Computed values

| formula | space group | functional | energy of mixing from ScYAsSb and ScYAsBi in the R3m structure [meV/atom] |
|---|---|---|---|
| As4BiSb3Sc4Y4 | R3m | DFT (r2SCAN) | 0.848 |
| As2BiSbSc2Y2 | Pm | PET-OMat-S (machine-learned potential) | 1.803 |